First-principles data

| crystal | space group | case | functional | remark | density of electronic states g(E) within roughly 0.2 eV on either side of the Fermi level [states/eV per atom] |
|---|---|---|---|---|---|
| In | P63/mmc | started as P63/mmc | r²SCAN | doubtful: the k-mesh, or the interpolation on it, may be too coarse | 0.441 |
| Ba2Cu3S5 | Cmmm | - | HSE | - | 0.233 |